First-principles data

r²SCAN gives Zn_Hf point defect close to the interface of amorphous HfO2 on amorphous InGaZn4O7 (within a-HfO2, 1.9 Å beyond interface 2, first shell of 8 O) (remark: one site in one model; one charge is only metastable; involves a charge at which the stack's own anions bond to each other; not converged with the cell's size; a charge may be bound only by the small cell; the same calculation in HSE06 missed its lab check) a 0/-1 trap level above the valence band edge of amorphous InGaZn4O7 of 1.45 eV.
HISS predicts that N on O's site near the interface of amorphous Al2O3 on amorphous InGaZn4O7 (6.4 Å into the amorphous InGaZn4O7 from interface 1, at a site bonded to 1 Ga + 1 In + 2 Zn) (remark: one site in one model; a metastable level in HSE06; includes a wider rearrangement of the stack; the same calculation in HSE06 missed its lab check) has a +2/-1 trap level above the valence band edge of amorphous InGaZn4O7 of 1.96 eV.